We ran DFT (r2SCAN) on a cadmium dopant on an indium site (site 1 of 3) in indium gallium aluminum nitride (In3Ga2AlN6) (Cm, #8) (site fraction 1/9) and found that its unit-cell parameter a is 12.29 Å, its lattice constant b is 3.327 Å, its lattice parameter c is 8.052 Å, its average nearest-neighbor distance at the 4-coordinate dopant site is 2.185 Å and its change in average atomic volume is 0.181 %.